BaTaSe₃ (barium tantalum selenide) (space group P6₃/mmc) by r2SCAN+rVV10 -> stiffness coefficient c11 85.5 GPa, stiffness coefficient c12 36.2 GPa, stiffness coefficient c13 24.0 GPa, stiffness coefficient c33 141 GPa, stiffness coefficient c44 1.7 GPa
Ce₃Rb₄SbSe₈ (space group R3̄m) by r2SCAN+rVV10 -> absolute local spin moment on Ce including SOC 1.00 μB, total spin mag. moment incl. SO coupling 0.99 μB per formula unit